* BaY3H6 (P-3m1): DFT-r2SCAN volume per atom 15 Å^3/atom
* La4Sc2RuSi3 (Immm), no spin: DFT-r2SCAN volume per atom 25 Å^3/atom